LAK on r2SCAN geometries run on non-crystalline InGaZnO4, Ga atom (bonded to 4 O; 3.48 Å from the defect) at interstitial H (charge -1; as H on metal; nearest metals In at 1.9 Å, In at 2.2 Å, Ga at 2.6 Å, Ga at 2.6 Å and Zn at 2.8 Å) (remark: such values missed their lab check; a learned potential made the glass; usually not the lowest form at this charge) finished: ⁷¹Ga quadrupole coupling C_Q (eQV_zz/h) = 15.3 MHz